Calculated properties

According to HSE, an oxygen–hafnium divacancy (VO–VHf) in m-hafnium oxide (O site with 3 Hf ligands, mean bond length 2.08 Å, net spin moment 0 μB when the charge is -2 and 1 μB when it is -3, metastable geometry at charge -2) has a configuration-coordinate difference ΔQ between the q = -2 and q = -3 equilibrium geometries of 3.51 amu^½ Å and a peak atomic displacement for the -2/-3 charge-state pair of 0.17 Å.
According to r²SCAN, an Mn atom replacing Si at the coincident-lattice interface between tetragonal WSi2(110) and the Si-terminated (111) face of 3C-SiC (most stable site, solute coverage 1 atom per 0.71 nm², 4:9 coincidence cell, 0.2° rotation, SiC strained -1.7% and -2.5%) (remark: an idealized interface, with no sites tried inside the SiC) has a minimum Mn-Si distance from the solute of 2.39 Å, a minimum Mn-W distance from the solute of 2.59 Å, a QTAIM charge of the Mn solute of 0.31 e, a local magnetic moment of the Mn solute from Hirshfeld analysis of 2.61 μ_B and a Voronoi volume of the Mn solute of 14.5 Å³.
At the HSE level, near-interfacial V_O in an amorphous Al2O3/SiO2 bilayer, both layers amorphous (0.9 Å into the amorphous SiO2 from interface 1, total charge 0, reaction: Si-Si + a free H atom → Si• + H-Si, or a bridge of H) (remark: one path at one site in one model; the reactants have a lower arrangement; not checked against measurements) shows an initial-state energy relative to the neutral site and a free H atom of 0.00 eV.
At the GGA-PBEsol level, the solute Mg on the (100) surface of copper (Cu) in Fm-3m, No. 225 (Mg embedded in the topmost layer midway between steps, replacing one Cu, Mg–Mg spacing 7.6 Å parallel to the steps, which run along [011] between 11.4 Å terraces on non-reconstructed vicinal (9 -1 1)) (remark: converged only to about 0.04 eV) shows a work function change relative to the clean surface of -0.18 eV.
According to harmonic transition-state theory on optB88-vdW//rev-vdW-DF2, the reaction AlCl3* → AlCl2* + Cl* on Al-terminated γ-TiAl(110) precovered with 8.8 CH3 per nm² (slab area 1.37 × 10⁻¹⁴ cm² per cell) (remark: the same calculation in rev-vdW-DF2 missed its lab check on clean surfaces' barriers; the surface itself rearranges; the layer rearranges into a lower form than its reference; the layer has a lower arrangement that the search missed; counts from the reactant's rearranged layer; the search may have missed a lower arrangement of the layer; may include a further rebuilding of the surface; the layer is metastable; no saddle, and the path may rise further; may be too fast, as any rise to the separated fragments isn't counted) has a log10 of the forward rate constant in s⁻¹ at 200 °C of 10.7, a log10 of the forward rate constant in s⁻¹ at 300 °C of 10.9 and a log10 of the forward rate constant in s⁻¹ at 400 °C of 11.1.
According to HSE06-D3(BJ)//r2SCAN+rVV10 with a CCSD(T) cluster correction, the etch step (*O)SiF3 + Cl(g) → *O• + SiClF3(g) (Cl• breaking the last Si-O back bond, from the Si side; once the site has reacted with 2 HF) on α-cristobalite SiO2(101) with 4.9 F per nm² (1.63 nm² cell) (remark: this method missed its lab check on barriers; semilocal DFT tends to lower or remove radicals' barriers; without the halogen atom's spin-orbit coupling) has an ETS relative to the separated reactants of 1.89 eV.
According to HISS, substitutional Cl on the O site in amorphous In-Zn-O (In:Zn = 1:5) (O site originally coordinated by four Zn atoms at 1.96, 1.99, 2.01 and 2.09 Å) (remark: a learned potential made the glass; not checked against measurements; one site in one model) has a Fermi level, counted upwards from the conduction band minimum, at which the ion takes two electrons and parts into a neutral O vacancy and a distant ion (charge +1) of 0.59 eV.
At the ωB97M-V/SMD//B3LYP-D4 level, the second transition state in the aqueous cleavage of the Si-Si bond of SiF3-SiH3 (a cluster model of silicon) by water (helped by NH3) (3 further explicit waters, etchant at 1 mol/L, associative path; at this point: Si-Si breaks) shows a WBI of the Si–Si bond to the leaving group of 0.15, an intrinsic atomic orbital partial charge on the central silicon atom of 2.06 e and an IAO partial charge of the leaving silicon atom of -0.29 e.
At the G0W0@ωB97X-D3(BJ)//ωB97X-D3(BJ) level, gaseous RhCl2(OH) (name: dichloro(hydroxo)rhodium) (remark: not checked against measurements; a ground state's spin is unsure) shows an EB of occupied level 1 (numbered from the HOMO, degenerate levels grouped) of 10.1 eV, an EB of occupied level 2 (numbered from the HOMO, degenerate levels grouped) of 10.5 eV, an EB of occupied level 3 (numbered from the HOMO, degenerate levels grouped) of 11.6 eV, an EB of occupied level 4 (numbered from the HOMO, degenerate levels grouped) of 12.3 eV, an EB of occupied level 5 (numbered from the HOMO, degenerate levels grouped) of 12.4 eV and an EB of occupied level 6 (numbered from the HOMO, degenerate levels grouped) of 13.4 eV.
At the DD-PBE0 on HSE06 geometries level, an Ir atom occupying a Zr lattice site (IrZr) in monoclinic zirconia in P21/c, No. 14 (charge -2, spin 1/2, about C1 symmetry, nucleus: Zr with 7 O at 2.06 to 2.29 Å and 1 Ir at 2.83 Å, 2.83 Å from the atom with the most spin) (remark: this charge is never the stable one) shows an integrated spin magnetization in the atom's Voronoi volume of -0.007 electrons.
According to r²SCAN, titanium trialuminide (TiAl3) in I4/mmm, No. 139 (tI8 D0₂₂, stretched along [001] under uniaxial stress) (remark: past the first instability in r2SCAN) has a lateral strain ε_lat parallel to [100] at 22.5% axial extension of -1.4 %, a lateral strain ε_lat parallel to [100] at 25% axial extension of -1.5 %, a lateral strain ε_lat parallel to [100] at 27.5% axial extension of -1.5 %, a lateral strain ε_lat parallel to [100] at 30% axial extension of -1.5 % and a lateral strain ε_lat parallel to [100] at 32.5% axial extension of -1.6 %.
According to r2SCAN+rVV10, a C atom (bonded to O and 2 C; one of 2 alike) of intact adsorbed acetylacetone (enol) on bare α-Al2O3(1-102) (coverage 0.82 per nm²) (remark: at best metastable, as a reacted form is lower) has a C-O bond distance of 1.36 Å, a shortest C–C bond of 1.36 Å, a maximum C–C bond length of 1.47 Å and a vertical distance above the highest heavy atom of the adsorbate-free surface of 2.5 Å.
According to LAK ΔSCF on r2SCAN geometries, an In atom (with a share of the trapped electrons; neighbours O at 2.09, 2.09, 2.14 and 2.63 Å; nearest metal In at 2.88 Å; 2.19 Å from the defect) at an O vacancy (charge 0; the missing O was bonded to 4 In; nearest metals In at 1.7 Å, In at 2.2 Å, In at 2.3 Å, In at 2.6 Å and In at 3.8 Å) in amorphous In2O3 (remark: not checked against measurements; a learned potential made the glass; it may ionize in a larger cell; includes a lasting rearrangement of the glass) has an In 3d binding energy relative to the average for indium in the defect-free film of -0.33 eV.
According to r²SCAN, a vanadium atom occupying an Al lattice site in cubic aluminum arsenide (lowest-energy structure taken separately for each charge) (remark: not checked against measurements) has a relaxation volume of the defect with charge -1, electron chemical potential at the VBM of 4.9 Å³, a trace of the relaxation volume tensor for q = -1, EF at the CBM of 8.1 Å³, a formation energy shift per percent of tensile biaxial (001) strain, q = -1, at EF = EV of -24 meV/%, a dE_f/dε for uniaxial stress ∥ [110] (ε > 0 in tension, q = -1, EF = E_VBM, min. over orientations) of -23 meV/% and a maximum strain derivative of the defect formation energy over orientations, uniaxial tension along [110], charge state -1, Fermi level at the VBM of -1 meV/%.
According to DD-PBE0 on HSE06 geometries, a defect pair of a vanadium atom occupying a Si lattice site and C on the Si site in 4H-silicon carbide (4H polytype, charge -1, spin 1, on the quasi-cubic site of Si and the quasi-cubic site of Si, about C1 symmetry, nucleus: Si with 4 C at 1.85 to 1.91 Å, 3.17 Å from the atom with the most spin) (remark: the isotropic part lacks core polarization) has an A_iso(²⁹Si) of -15.7 MHz and an anisotropic ²⁹Si hyperfine constant b (A∥ = a + 2b) of -0.80 MHz.
According to RPBE//r2SCAN+rVV10, the etch step *Al + *NH2 + HCl(g) → *Al-Cl + NH3(g) (HCl turning NH2 into NH3; once the site has reacted with 1 HCl) on AlN(10-10), with one F on each top Al and one H on each top N (0.93 nm² cell) (remark: not checked against measurements; a higher saddle may lie on the way; includes the relief of any strain from the step before; the saddle covers only a later part of the step) has an activation energy from the adsorbed state of 2.59 eV and an ETS (relative to separated reactants) of 2.66 eV.
According to RPBE, fcc Rh Σ3(112)[1-10] symmetrical tilt grain boundary with Cr solute (solute coverage of one atom per 0.71 nm²) (remark: only its sign in r2SCAN was checked against measurements) has a Δ(2γ_int) per solute atom in the Rice-Wang model, solute at its most stable site on either fracture surface (negative = embrittling) of -0.22 eV.
According to LAK on r2SCAN geometries, an O atom (bonded to 2 In and 2 Zn; 3.25 Å from the defect) at an O vacancy (charge +2; the missing O was bonded to 2 In and 2 Zn; nearest metals Zn at 2.2 Å, In at 2.3 Å, In at 2.5 Å, Zn at 2.5 Å and In at 3.4 Å) in amorphous In-Ga-Zn oxide (In:Ga:Zn = 10:1:1) (remark: such values missed their lab check; a learned potential made the glass) has a ¹⁷O quadrupolar coupling constant C_Q of -1.51 MHz.
At the r²SCAN level, the P_Si–H complex near the Si(001)/Si4O5N2 interface (located in Si, interface 1 at a distance of 7.7 Å) (remark: one site in one model; shallow levels aren't counted; its depth differs with its charge) shows an equilibrium trap charge state with EF at Ev of Si of 2 e and a charge state of lowest formation energy at the Si conduction band minimum of 0.00 e.
At the r²SCAN level, 1.56 at.% Ti-substituted Si (Fd-3m, impurity density 7.7×10²⁰ cm⁻³) (neutral dopants in a periodic supercell, lattice constants fixed at the undoped r2SCAN values, -43m site symmetry) (remark: not checked against measurements) shows an average bond length around Ti of 2.499 Å, a displacement of the Ti atom from its ideal lattice site of 0.00 Å and an average nearest-neighbor distance of the replaced atom in the undoped crystal of 2.357 Å.
At the r2SCAN+rVV10//rev-vdW-DF2 level, N2 adsorbed on Ir(111) precovered with 1.9 (Cp) per nm² (1.61 nm² cell) (remark: the same calculation in rev-vdW-DF2 missed its lab check on clean surfaces; the layer has a lower arrangement that the search missed) shows an E_ads (negative if bound) of -0.77 eV.
At the ωB97M-V/SMD//B3LYP-D4 level, the aqueous cleavage of the Si-O bond of Si(OSiH3)2(O⁻)-OSiH3 (a cluster model of SiO2 in an alkali) by H3PO4 (3 further explicit waters, etchant at 1 mol/L, associative path) (remark: this method missed its lab check; the change with temperature is unreliable) shows a Gibbs free energy barrier at 80 °C (largest rise from the reactants or any preceding minimum) of 55.0 kJ/mol, a log10 of the Eyring rate constant per bond (s⁻¹) at 80 °C and 1 M etchant of 4.7, a Gibbs free energy barrier at 160 °C (largest rise from the reactants or any preceding minimum) of 57.0 kJ/mol and a log10 of the Eyring rate constant per bond (s⁻¹) at 160 °C and 1 M etchant of 6.1.
According to r²SCAN, a Ga atom (bonded to 4 O; 3.26 Å from the defect) at interstitial H (charge -1; as a hydroxyl; nearest metals Ga at 2.4 Å, Ga at 2.4 Å, Zn at 2.6 Å, Ga at 3.2 Å and Ga at 3.3 Å) in amorphous InGaZnO4 (cooled at 3 K/ps) (remark: not checked against measurements; a learned potential made the glass; it may ionize in a larger cell; metals trap two of the electrons, and in HSE06 such forms are almost never as stable as charge +1; without the cell's charged background, about 0.2 eV higher per unit of positive charge; with the core hole its sign may differ) has a Ga 1s XPS binding energy shift (initial-state approximation) referenced to the mean of all Ga sites in the defect-free film of 0.22 eV and an initial-state contribution to the Ga 1s binding energy shift, referenced to the same atom with no defect present of 0.04 eV.
At the HSE level, Sn substituting for Si close to the interface of SiO2 with the polar 4H-SiC surfaces (1.2 Å into the amorphous SiO2 from interface 2, the C face, (000-1), of 4H-SiC against SiO2, at a site bonded to 1 C + 3 O) (remark: one site in one model; shallow levels aren't counted; includes a wider rearrangement of the stack; its depth differs with its charge) shows an equilibrium defect charge at EF − EV = 0, referenced to the 4H-SiC valence band of 0.00 e and a thermodynamically stable charge state with the Fermi level at the 4H-SiC CBM of -2 e.